DFT results

According to hybrid DFT (HSE06), HgSO4 (F-43m) has a calculated direct gap Eg^dir of 3.83 eV. At the hybrid DFT (HSE06) level, Sb₂O₃ (antimony trioxide) (Pccn, orthorhombic) shows a calculated direct gap Eg^dir of 3.19 eV. As measured, it has an optical gap of 3.3 eV (orthorhombic). According to hybrid DFT (HSE06), olivine-type calcium orthogermanate has a calculated direct gap Eg^dir of 5.56 eV. According to r2SCAN+U, TlNiP₃O₉ (R3, rhombohedral) has a calculated direct gap Eg^dir of 4.99 eV. According to hybrid DFT (HSE06), Al₅Sb₃Te₃ (Pmm2, orthorhombic) has a calculated direct gap Eg^dir of 1.57 eV. At the hybrid DFT (HSE06) level, SrTeO3 (P21/c) shows a calculated direct gap Eg^dir of 5.11 eV. At the hybrid DFT (HSE06) level, Sb₃AsS₆ (Pmc2₁, orthorhombic) shows a calculated direct gap Eg^dir of 1.47 eV. According to hybrid DFT (HSE06), rock-salt cesium fluoride has a calculated direct gap Eg^dir of 7.49 eV.